First-principles data

bare W(110), C atom (in C6H18N3Ti; bonded to 3 H and N; one of 6 alike) of the adsorbed product of the step Ti(NMe2)4 → Ti(NMe2)3* + NMe2*, coverage 0.88 per nm²; RPBE ΔSCF on r2SCAN+rVV10 geometries (remark: not checked against measurements; the product may have lower forms); core-level C 1s binding-energy shift (relative to C bonded to 3 H and N in gaseous Ti(NMe2)4, after adding the adsorbate-free surface's work function) -0.86 eV
zinc-blende gallium arsenide, vacancy on the As sublattice, charge +3, atom: Ga with 3 As at 2.39 Å, 3.0 Å from the defect; PBEsol ΔSCF on r2SCAN geometries (remark: such values missed their lab check, which had only other elements; one k-point can split like atoms by about 0.3 eV; less sure, as charge may have moved towards the hole); core-level Ga 2p binding-energy shift (relative to the perfect crystal) 1.10 eV
amorphous In-Ga-Zn-O (In:Ga:Zn = 2:1:1), Ga atom (bonded to 5 O; to 4 O without the defect; 2.57 Å from the defect) at interstitial H (charge -1; as a hydroxyl; nearest metals In at 2.5 Å, Zn at 2.6 Å, Ga at 2.6 Å, In at 2.6 Å and In at 3.0 Å); HSE06 on r2SCAN geometries (remark: such values missed their lab check; a learned potential made the glass; it may ionize in a larger cell; metals trap two of the electrons, and in HSE06 such forms are almost never as stable as charge +1; includes a lasting rearrangement of the glass); quadrupole coupling C_Q of ⁷¹Ga 16.7 MHz
rocksalt-structured ZnO with 4.17% of its cation sites taken by Li and 4.17% by Ga, stress-free, one quasi-random Zn44Li2Ga2O48 cell; DFT-LDA (remark: not checked against measurements); lattice constant a 4.205 Å
interstitial H in amorphous InGaZnO4 of low density (5.24 g/cm³), 168-atom sample no. 5; HSE06 (relaxed in HSE06) + transition-state theory with r2SCAN prefactors (remark: a learned potential made the glass; the activation energy is too high, to judge by measurements); activation energy of the defect's diffusivity (charge +1, 100 to 400 °C) 1.01 eV; log10 of the diffusivity's Arrhenius prefactor in cm²/s (charge +1, 100 to 400 °C) -2.1
amorphous In-Ga-Zn oxide (In:Ga:Zn = 4:1:1), O atom (bonded to 3 In and 1 Ga; 2.86 Å from the defect) at an O vacancy holding one H (charge -1; as H on metal; the missing O was bonded to 3 In and 1 Ga; nearest metals In at 1.6 Å, In at 1.7 Å, In at 2.5 Å, In at 3.3 Å and In at 3.4 Å); r²SCAN (remark: such values missed their lab check; a learned potential made the glass; it may ionize in a larger cell; metals trap two of the electrons, and in HSE06 such forms are almost never as stable as charge +1); quadrupole coupling C_Q of ¹⁷O 2.29 MHz; field-gradient asymmetry η 0.34
polar orthorhombic (Pca21) Hf0.5Zr0.5O2 with Ti on 6.25% of the cation sites, (001) film at -3% biaxial strain, one quasi-random Hf15Zr15Ti2O64 cell, uniform polarization reversal with the polar and spacer layers swapping roles; GGA-PBEsol (remark: not checked against measurements); switching barrier 66.7 meV per formula unit; energy of the reversed state relative to the start, with the dopants left in place 0.1 meV per formula unit; spontaneous polarization (half the charge switched along c) 65.4 μC/cm²
clean (0001) facet of Ru, reaction [C5H14NSi]* + Ta(NMe2)5 → NMe2* + [C5H14NSi]Ta(NMe2)4* (Ta(NMe2)5 = pentakis(dimethylamido)tantalum) at a full inhibitor layer of (dimethylamino)trimethylsilane (bound by SiMe3(NMe2) → SiC5H14N* + ½ H2; 1.9 per nm²), less one molecule per cell,, 1.57 nm² cell; optB88-vdW//r2SCAN+rVV10 (remark: not checked against measurements; from a constrained structure, not a true saddle); transition-state energy (relative to the separated reactants) 1.99 eV; activation barrier (from the adsorbed state) 3.55 eV